r2SCAN run on monoclinic CrInO₂ (C2/m, monoclinic), +0.75% biaxial strain in the (010) plane finished: cell volume per atom = 12.8 Å3/atom